DFT results

KTl2SbCl6 (No. 146) by r2SCAN+rVV10 → electron mass (in the ab plane) 1.9 m_e, electron mass (along c) 1.0 m_e
FrRbVS3 (No. 12) by r2SCAN+rVV10 → electron mass (at 19° from the normal to the bc plane) 2.2 m_e, electron mass (at 19° from c) 5.2 m_e, electron mass (along b) 13 m_e
CdTe (I4/m) by r2SCAN+rVV10 → electron mass (in the ab plane) 0.16 m_e, electron mass (along c) 0.17 m_e [lab value: CdTe (F-43m): electron mass = 0.11 m_e (298 K); CdTe (phase not stated): electron mass = 0.096 m_e (at Γ)]
C14H19ClO (No. 11) by r2SCAN+rVV10 → electron mass (along b) 2.1 m_e, electron mass (at 2° from a) 7.0 m_e
LuCu2O4 (C2/c) by r²SCAN → electron mass (at 17° from c) 0.69 m_e, electron mass (along b) 1.1 m_e, electron mass (at 17° from the normal to the bc plane) 7.2 m_e
Na3LaBi2S6 (No. 12) by r²SCAN → electron mass (along a) 0.56 m_e, electron mass (along b) 0.56 m_e, electron mass (normal to the ab plane) 24 m_e
Ti2VO2(PO4)2 (No. 14) by r2SCAN+U → electron mass (along b) 5.2 m_e, electron mass (along [101]) 6.2 m_e, electron mass (along [10−1]) 29 m_e
C9H10N4S2 (P-1) by r2SCAN+rVV10 → electron mass (at 5° from [10−1]) 1.9 m_e, electron mass (at 12° from the normal to the ac plane) 5.2 m_e, electron mass (at 23° from [101]) 6.5 m_e
NaLi2SbCl8 (No. 2) by r2SCAN+rVV10 → electron mass (at 7° from b) 1.5 m_e, electron mass (at 3° from the normal to the ab plane) 2.2 m_e, electron mass (at 9° from the normal to the bc plane) 4.7 m_e
LaTiF6 (Immm) by r2SCAN+U → electron mass (along b) 3.5 m_e, electron mass (along a) 5.1 m_e, electron mass (along c) 14 m_e
SrAg2SiSe2S2 (No. 5) by r²SCAN → electron mass (along b) 0.18 m_e, electron mass (at 8° from c) 0.27 m_e, electron mass (at 8° from the normal to the bc plane) 0.43 m_e
CuZn(SO4)2 (No. 14) by r²SCAN → electron mass (along c) 5.8 m_e, electron mass (along b) 8.1 m_e
Rb2GdErS4 (No. 164) by r2SCAN+rVV10 → electron mass (in the ab plane) 0.59 m_e, electron mass (along c) 0.96 m_e
CsBeCl3 (C2/m) by r2SCAN+rVV10 → electron mass (at 13° from [101]) 0.43 m_e, electron mass (along b) 0.46 m_e, electron mass (at 24° from [10−1]) 0.51 m_e
Ba2NbO(PO4)2F (No. 4) by r²SCAN → electron mass (along c) 1.8 m_e, electron mass (along b) 2.3 m_e
Rb4P21I (No. 63) by r2SCAN+rVV10 → electron mass (along c) 0.61 m_e, electron mass (along b) 1.0 m_e, electron mass (along a) 4.1 m_e
Tl2ScInF6 (No. 148) by r²SCAN → electron mass (in the ab plane) 0.91 m_e, electron mass (along c) 0.47 m_e
Mg6FeVO8 (No. 65) by r2SCAN+U → electron mass (along a) 3.2 m_e, electron mass (along c) 15 m_e, electron mass (along b) 19 m_e
SbPS (No. 1) by r2SCAN+rVV10 → electron mass (at 9° from b) 0.19 m_e, electron mass (at 29° from [10−1]) 0.63 m_e, electron mass (at 14° from [111]) 1.2 m_e
Rb2AuNbS4 (No. 70) by r2SCAN+rVV10 → electron mass (along b) 1.2 m_e, electron mass (along a) 2.0 m_e, electron mass (along c) 2.1 m_e
C28H30MnN6O8S2 (No. 2) by r2SCAN+rVV10 → electron mass (along a) 2.3 m_e
SrBi2S4 (No. 63) by r2SCAN+rVV10 → electron mass (along a) 0.16 m_e, electron mass (along b) 0.32 m_e, electron mass (along c) 0.85 m_e
magnesium cobalt hydride (Mg2CoH5) (No. 107) by r²SCAN → electron mass (in the ab plane) 0.82 m_e, electron mass (along c) 0.43 m_e
PuSBr (No. 59) by r2SCAN+rVV10 → electron mass (along b) 3.6 m_e, electron mass (along a) 9.1 m_e